{"compound": "Ce2CoRuSi2", "space_group": "P-4m2", "method": "GGA-PBEsol", "spin polarisation of the electronic states near the Fermi level [%]": 68.98, "max. atomic spin moment ms [μ_B]": 0.499}
{"compound": "Al6Eu2MgZn", "space_group": "C222", "system": "+3% biaxial strain in the (100) plane", "method": "r²SCAN", "spin polarisation of the electronic states near the Fermi level [%]": 51.13, "max. atomic spin moment ms [μ_B]": 6.914, "E_strained − E_unstrained [meV per atom]": 15.34, "average in-plane normal stress (+ tensile, − compressive) [GPa]": 3.647}
{"compound": "Al4Co5", "space_group": "I4/mmm", "system": "on the lattice of Fe4Co5", "method": "HSE12s", "remark": "doubtful", "spin polarisation of the electronic states near the Fermi level [%]": -3.25}
{"compound": "GeNiS3", "space_group": "P-31m", "method": "r²SCAN+rVV10", "spin polarisation of the electronic states near the Fermi level [%]": 96.87, "max. atomic spin moment ms [μ_B]": 0.935}
{"compound": "Y2Co6Al3B", "space_group": "P-6m2", "method": "r²SCAN", "remark": "doubtful", "spin polarisation of the electronic states near the Fermi level [%]": -40.15, "max. atomic spin moment ms [μ_B]": 0.855}
{"compound": "F4Gd3S2", "space_group": "I4/mmm", "system": "-1.5% uniaxial strain along [001]", "method": "GGA-PBEsol", "spin polarisation of the electronic states near the Fermi level [%]": -97.80, "max. atomic spin moment ms [μ_B]": 6.752, "E_strained − E_unstrained [meV per atom]": 1.294, "σ_uniaxial (tensile > 0) [GPa]": -1.752}
{"compound": "Br6ScTi", "space_group": "R-3", "system": "on the lattice of TiGaBr6", "method": "r²SCAN+D3(BJ)", "spin polarisation of the electronic states near the Fermi level [%]": 100, "max. atomic spin moment ms [μ_B]": 0.917}
{"compound": "MnPdNi4", "space_group": "F-43m", "system": "spins parallel", "method": "BEEF-vdW", "remark": "doubtful", "spin polarisation of the electronic states near the Fermi level [%]": -50.58}
{"compound": "MnFe8Pt2Pd", "space_group": "Amm2", "system": "+4.5% shear strain between [001] and [010]", "method": "GGA-PBEsol", "remark": "not the ground state", "spin polarisation of the electronic states near the Fermi level [%]": -26.61, "max. atomic spin moment ms [μ_B]": 3.118, "E_strained − E_unstrained [meV per atom]": 0.032, "τ [GPa]": 0.011}
{"compound": "Co3Ni3Ru", "space_group": "R3m", "system": "+2.25% biaxial strain in the (0001) plane", "method": "r²SCAN+rVV10", "spin polarisation of the electronic states near the Fermi level [%]": -56.49, "max. atomic spin moment ms [μ_B]": 2.037}
{"compound": "cubic nickelous oxide", "method": "LDA (VWN)", "spin polarisation of the electronic states near the Fermi level [%]": -14.07}
{"compound": "Cr3Fe", "space_group": "Cmcm", "method": "MVS", "remark": "doubtful", "spin polarisation of the electronic states near the Fermi level [%]": -1.60, "max. atomic spin moment ms [μ_B]": 3.080}